At the r2SCAN level, an In atom (bonded to 6 O and 1 H; to 7 O without the defect; 1.93 Å from the defect) at interstitial H (charge -1; as H on metal; nearest metals In at 1.9 Å, In at 1.9 Å, Ga at 2.5 Å, Ga at 2.6 Å and In at 3.2 Å) in amorphous ternary oxide containing indium and gallium in a mole ratio of 2 to 1 (remark: not checked against measurements; a learned potential made the glass; usually not the lowest form at this charge; includes a lasting rearrangement of the glass; without the cell's charged background, about 0.2 eV higher per unit of positive charge; with the core hole its sign may differ) shows an In 1s BE shift (initial state only) vs. mean In BE of the defect-free film of 0.07 eV and an In 1s binding energy shift without final-state effects, relative to the same atom in the absence of the defect of 0.06 eV. At the rev-vdW-DF2 level, an ordered monolayer of the alkyne C14H26 (Si-H* + R-C≡CH → Si-CH=CHR*, R = dodecyl) on Si(111) surface whose outermost atoms are each bonded to one terminal H (remark: this kind of calculation missed its lab check) shows a surface coverage that minimizes the energy per molecule (out of 3.13, 3.91 and 5.21) of 3.91 molecules/nm². At the ωB97M-V//ωB97X-D3(BJ) level, the gas-phase dissociative ionization e⁻ + TaCl3Br2 → TaCl3Br⁺ + Br + 2 e⁻ (remark: not checked against measurements) shows a 0 K thermochemical threshold energy of 9.92 eV. According to PBEsol (partly with r²SCAN force constants) + T-matrix and Boltzmann transport, substitutional bismuth in diamond (C) (q = +1, n$_{def}$ = 1 × 10²⁰ cm⁻³, no scattering by free carriers) (remark: the same calculation in r2SCAN missed its lab check on dopants that give free carriers; from a small supercell, whose images affect the defect strongly) has a lattice thermal conductivity κ$_L$ at 300 K for a boundary mean free path of 20 nm of 63.2 W/(m·K), a lattice thermal conductivity κ$_L$ at 300 K for a boundary mean free path of 100 nm of 167 W/(m·K) and a lattice thermal conductivity κ$_L$ at 300 K for a boundary mean free path of 1000 nm of 296 W/(m·K). According to HSE06 ΔSCF on r²SCAN geometries, a Zn atom (with a share of the trapped electrons; neighbours O at 1.91, 1.99 and 2.10 Å; nearest metal Zn at 2.42 Å; 1.83 Å from the defect) at an O vacancy (charge 0; the missing O was bonded to 1 In and 3 Zn; nearest metals Zn at 1.5 Å, Zn at 1.7 Å, Zn at 1.8 Å, In at 2.3 Å and Zn at 3.3 Å) in amorphous In-Ga-Zn-O (In:Ga:Zn = 1:1:4) (remark: not checked against measurements; a learned potential made the glass) has a Zn 2p core-level binding energy shift relative to the Zn average in the defect-free film of 0.16 eV. According to ωB97X-D3(BJ), the transition state of the gas-phase reaction HN(CH3)2 + Si(OH)(OSiH3)3 → H2O + Si(OSiH3)3(N(CH3)2) (singlet path, step 2 of 2; second reactant: a molecular model of a lone silanol; surface modeled: silica) has a magnitude of the imaginary wavenumber of 384 1/cm and a net Hirshfeld charge on the first reactant moiety of 0.32 e. According to r²SCAN+rVV10, the band of the bend of OH bonded to Si (mixed with the Si-O stretch of OH bonded to Si; motion of the slab's own bonds; the 4th highest in wavenumber of 4 such; one mode per cell) at the reacting site after the step O-H* + O-MoCl4* → (O)2MoCl3* + HCl (earlier: MoCl5 binds at O-H and loses Cl as HCl) on amorphous SiO2 with 4.1 OH per nm² (1.5 nm² cell) (remark: not checked against measurements; one small patch, and a learned potential made the glass; the product may have lower forms) has an absolute IR intensity A per cell (E-field perpendicular to the surface) of 1.1 km/mol. According to r2SCAN, an In atom (bonded to 5 O; 3.28 Å from the defect) at an O vacancy holding two H (charge +2; as one H on metal and a hydroxyl; the missing O was bonded to 2 In and 1 Ga; nearest metals Ga at 1.7 Å, In at 2.0 Å, In at 2.3 Å, In at 3.6 Å and Zn at 4.6 Å) in amorphous InGaZnO4 of low density (4.75 g/cm³) (remark: such values missed their lab check, which had only other elements; a learned potential made the glass) has a ¹¹⁵In quadrupole coupling C_Q (eQV_zz/h) of -317 MHz and an EFG asymmetry parameter η of 0.86. At the PBEsol level, a substitutional aluminum impurity at the silicon site in α-MoSi$_2$ (remark: not checked against measurements) shows a formation energy relative to the unstrained crystal at -1.5% hydrostatic volume strain of 40 meV, a formation energy relative to the unstrained crystal at +1.5% hydrostatic volume strain of -39 meV, a formation energy relative to the unstrained crystal at -2% biaxial strain in the (001) plane of -19 meV, a formation energy relative to the unstrained crystal at +2% biaxial strain in the (001) plane of 25 meV, a ΔE^f (σ ∥ [100], ε = -1%) of -8 meV and a ΔE^f (σ ∥ [100], ε = +1%) of 1 meV. According to ωB97X-D3(BJ), gaseous IrF3(OH)⁺ (singlet, cation of: trifluoro(hydroxo)iridium) (remark: a ground state's spin is unsure) has a charge on the Ir atom from Hirshfeld population analysis (HPA) of 1.02 e, a least positive Hirshfeld partial charge among the fluorine atoms of -0.10 e, a maximum F partial atomic charge (Hirshfeld) of -0.05 e and a Hirshfeld (stockholder) charge of coordinated OH of 0.18 e. According to r²SCAN+rVV10, the reaction BH3(g) → BH2* + H* (dissociative adsorption; BH2 goes to the Sn atom and H to the Ge atom) at the two atoms of one dimer (bare Ge and bare Sn) on otherwise H-terminated Ge(001)-(2×1) (in-plane supercell area 2.56 nm²) (remark: this method missed its lab check on barriers) has an activation energy with respect to the adsorbed reactant of 0.21 eV, a transition-state energy relative to the separated reactants of -1.10 eV and a barrier for the reverse reaction of 0.36 eV. At the PBEsol level, tetragonal (P42/nmc) ZrO2 with Si on 6.25% of the cation sites (clamped to the polar phase's (001) plane at 0% biaxial strain, in its own lowest orientation, one quasi-random Zr30Si2O64 cell) (remark: the same calculation in r2SCAN+rVV10 missed its lab check; the tetragonal cell is distorted, and is tetragonal only on average) shows a mean static dielectric constant at fixed strain of 38.8, an out-of-plane static permittivity at fixed strain, fourfold axis in plane of 45.1, a smallest eigenvalue of the static ε$_r$ tensor at zero strain change of 20.4, an intermediate principal value of the clamped static dielectric tensor of 35.0 and a largest principal low-frequency dielectric constant, clamped (fixed strain) of 61.0.